Calculated properties

NaAgTe (201) surface [Pnma] | r²SCAN+rVV10 | E_surf: 0.49 J/m^2